[r2SCAN] LiMg₄Ni₂Sb₃ in P3m1, without spin polarization: calculated density = 4.94 g cm⁻³, cohesion energy = 2.83 eV per atom, electronic DOS g(E_F) = 0.23 per eV per atom
[r2SCAN] PtGaAl in P4/mbm: calculated density = 9.53 g cm⁻³, ΔE vs. competing phases = 210 meV/atom, cohesion energy = 4.64 eV per atom, electronic DOS g(E_F) = 0.31 per eV per atom